Simulation summary

| Compound | Symmetry | Case | Theory | ²⁷Al quadrupolar coupling constant [MHz] | EFG asymmetry (V_xx − V_yy)/V_zz | Spin density integrated over the atom's Voronoi cell [electrons] | Integrated s spin density inside the atomic PAW sphere [electrons] | Local p-channel spin population (PAW-sphere projection) [electrons] | d contribution to the site's PAW-sphere spin magnetisation [electrons] |
|---|---|---|---|---|---|---|---|---|---|
| alpha-Al2O3 | R-3c | lanthanum-vacancy pair (La_Al–V_O), charge -1, spin 1/2, about C1 symmetry, nucleus: Al with 5 O at 1.82 to 2.06 Å, 2.76 Å from the atom with the most spin | hybrid DFT (HSE06) | -11.3 | 0.36 | 0.294 | 0.068 | 0.066 | 0.018 |